At the PBEsol on HSE06 geometries level, the Fe-Sc pair (FeGa–ScGa) in wurtzite gallium nitride [P63mc] (q = +1, S = 2, approximate C1 symmetry) shows a total iron spin population of 3.21 electrons, a total gallium spin population of 0.17 electrons, a total nitrogen spin population of 0.62 electrons and a total scandium spin population of 0.01 electrons.
At the r2SCAN on HSE06 geometries level, the Fe-S pair (FeGa–SO) in beta-gallium oxide [C2/m] (defect charge +2, electron spin 5/2, O site with 3 O–Ga bonds averaging 1.91 Å and Ga site with 6 Ga–O bonds averaging 2.00 Å, symmetry approx. C1) shows a total iron spin population of 4.12 electrons, a total gallium spin population of 0.04 electrons, a total oxygen spin population of 0.77 electrons and a total sulfur spin population of 0.07 electrons.